Calculated properties

Within DFT-r2SCAN, vanadium cadmium oxide (V4CdO10) [Amm2] is found to have a volume of 14.7 Å³/atom.

titanium vanadium oxide (TiVO4) [I-4m2] was studied in SCAN, where its net moment equals 0.17 μB/atom.